Computed values

Crystal	Space group	System	Method	Remark	Result	observed
Cs₃H₂F	P3̄m1	-	DFT-PBEsol	-	second-order elastic constant C13 9.69 GPa; second-order elastic constant C33 22.42 GPa; second-order elastic constant C44 11.18 GPa; Voigt-Reuss-Hill Poisson ratio ν_VRH 0.247; v_L (polycrystal) 2.498 km s⁻¹; shear sound speed (polycrystalline) 1.448 km s⁻¹	-
HgCd₂O₃	R3̄m	-	SevenNet-0 (machine-learned potential)	-	second-order elastic constant C44 5.07 GPa; Voigt-Reuss-Hill Poisson ratio ν_VRH 0.420	-
LaFeGe3	I4mm	-2.25% biaxial strain in the (001) plane, other dimensions held	DFT-PBEsol	without LO-TO splitting	top zone-centre optical mode 330 cm-1	-
delafossite CuYO₂	R3̄m	+2% biaxial strain in the (11-20) plane	vdW-DF3-opt1	-	calculated energy band gap 2.63 eV	unstrained CuYO2 (phase not stated): optical gap 3.5 eV
Fe3GaZn2	P6/mmm	-	PBEsol+DMFT	not the ground state	largest lasting magnetic moment of any d shell in the paramagnetic regime 1.782 Bohr magnetons; largest instantaneous d-shell magnetic moment 2.322 Bohr magnetons; QP mass enhancement 4.258	-
InSb₃N₂As₂	P3m1	-	HSE12	doubtful: it relaxed to a cell whose proportions differ from the given one's by over 8%	calculated energy band gap 0.65 eV	-
MoCo	P4/mmm	+2% biaxial strain in the (001) plane, other dimensions held	BEEF-vdW	-	electronic density of states near the Fermi level (within about 0.2 eV) 0.795 states/eV per atom; mean carrier speed at the Fermi energy 4.411 10⁵ m/s; strain energy per atom 17.25 meV/atom; half-trace of the in-plane stress tensor (compression negative) 10.51 GPa	-
Zr₃HfCN₃	Pmm2	-	DFT-HSE06	-	formation energy -1.68 eV atom⁻¹	-
NiRuW₂	Pmm2	+1% uniaxial strain along [001]	DFT-HSE06	without LO-TO splitting	top zone-centre optical mode 234 cm-1	-
CH₅NO₂	Pc	at 2 GPa	PET-MAD-S 1.6+D3(BJ) (machine-learned potential)	-	lowest zone-center optical phonon frequency (negative if imaginary) 51.65 cm-1	-
bismuthinite (Bi2S3)	Pnma	+1.2% shear strain between [010] and [100]	PET-OMat-S+D3(BJ) (machine-learned potential)	without LO-TO splitting	top zone-centre optical mode 296 cm-1	-
CaYAgSSe2	Cmcm	-	DFT-PBEsol	-	lowest zone-center optical phonon frequency (negative if imaginary) 50.75 cm-1; average high-frequency dielectric constant 8.165; κ_l,avg (300 K) 1.249 W/m-K; direction-averaged lattice contribution to the thermal conductivity at 300 K with every element isotopically pure 1.254 W/m-K; long-wavelength refractive index n_∞ averaged over polarisation directions 2.857	-
AlSb₂O₄Br	P4/mmm	-	HSE06+BSE	-	median energy of optical transitions 5.759 eV	-
LuLaS₂	R3m	-	AM05	-	electronic density of states near the Fermi level (within about 0.2 eV) 0.299 states/eV per atom	-
Cs6OS2	P-3m1	-	DFT-PBEsol	without LO-TO splitting	top zone-centre optical mode 242 cm-1	-
potassium lanthanum sulfide (KLaS₂)	R3̄m	-3% uniaxial strain along [1-100]	DFT-r2SCAN	without LO-TO splitting	top zone-centre optical mode 249 cm-1	-